Computed values

Compound; Symmetry; System; Theory; Remark; Surface energy [J/m²]
Pt2Ta; Pnma; (001) face, thickness t = 4.3 Å; r²SCAN+D3(BJ); -; 2.6
MnSbSe2Br; Pnma; (001) surface, 12.7 Å film; r2SCAN; not the ground state; 0.2
WNbHf2C4; C2/m; (010) face, thickness t = 7.9 Å; MACE-MPA-0 (machine-learned potential); -; 2.7
CuPd2Sc; I4/mmm; (100) face, thickness t = 6.0 Å; HSE06; doubtful: it includes the strain energy of another functional's geometry; 1.6
Mg2AgAlSe4; I-42m; (100) surface, 8.9 Å film; r2SCAN; -; 0.8
AlAg4; I4/m; (101) face, thickness t = 10.2 Å; BLYP; doubtful: it includes the strain energy of another functional's geometry; 0.5
V5Ge; Cmmm; (100) surface, 4.1 Å film; r2SCAN; -; 2.4
Sc2Te; C2/m; (100) face, thickness t = 22.5 Å; HSE06; doubtful: it includes the strain energy of another functional's geometry; 0.6
NbWMn4; P-3m1; (10-10) surface, 12.2 Å film; PBEsol; doubtful: the cells may be in different spin or electronic states, so their differences needn't come from the stated change; 3.5
VZnAgO4; I-4; (100) face, thickness t = 12.6 Å; LDA; doubtful: it includes the strain energy of another functional's geometry; 0.6
dititanium carbide; P-3m1; (10-10) face, thickness t = 10.5 Å; rev-vdW-DF2; doubtful: it includes the strain energy of another functional's geometry; 2.7
Zn2Ni3W; P4/mmm; (101) face, thickness t = 7.7 Å; HSE06; doubtful: it includes the strain energy of another functional's geometry; 2.3
AuAsTe; Cm; (010) face, thickness t = 6.0 Å; PET-OMAD-S (machine-learned potential); -; 0.4
Sc2TeS; P63/mmc; (11-20) surface, 7.6 Å film; r²SCAN+SOC; doubtful: it includes the strain energy of another functional's geometry; 1.0
Ag3MnS4; I-42m; (100) face, thickness t = 5.6 Å; r2SCAN; -; 0.5
CoFe4Mn2; R3m; (11-20) face, thickness t = 4.9 Å; r2SCAN; -; 2.1
Mg2In7; P-31m; (0001) surface, 21.9 Å film; r²SCAN+SOC; -; 0.6
CsCO3; R-3c; (11-20) face, thickness t = 5.9 Å; PBEsol+D3; doubtful: it includes the strain energy of another functional's geometry; 0.2
YFe4As2; P42/mnm; (100) surface, 7.1 Å film; HSE06; doubtful: it includes the strain energy of another functional's geometry; 1.5
Au3Pd; P63/mmc; (10-10) face, thickness t = 9.8 Å; EAM (force field); -; 1.1
SnZnO2; Pm; (010) surface, 15.3 Å film; vdW-DF2; doubtful: it includes the strain energy of another functional's geometry; 0.4
Al2Ca3Si2; Immm; (010) face, thickness t = 8.9 Å; LDA; doubtful: it includes the strain energy of another functional's geometry; 1.0
KPbP; P63mc; (11-20) surface, 4.1 Å film; HISS; doubtful: it includes the strain energy of another functional's geometry; 0.4
Al2BP2As; P3m1; (11-20) face, thickness t = 5.5 Å; PET-MAD-S 1.6 (machine-learned potential); -; 1.0
Ir4LaGe6; I-42m; (001) face, thickness t = 4.5 Å; PBEsol; -; 1.4
TaNiO4; I41md; (110) face, thickness t = 9.3 Å; HSE06; -; 0.9
CeRuAsO; P4/nmm; (101) surface, 7.2 Å film; PBEsol; -; 1.6
GaTi2Si3; Amm2; (010) face, thickness t = 5.3 Å; r2SCAN; -; 2.2
AlYSi2; P-3m1; (10-11) face, thickness t = 10.1 Å; PBEsol; -; 1.5
Cu2Ag; P3112; (11-20) face, thickness t = 8.4 Å; AM05; doubtful: it includes the strain energy of another functional's geometry; 1.7
Cs3BP2; C2/c; (110) face, thickness t = 13.2 Å; PBEsol; -; 0.2
ordered HfAs0.5P0.5; R-3m; (10-10) face, thickness t = 4.3 Å; HSE06; doubtful: it includes the strain energy of another functional's geometry; 1.3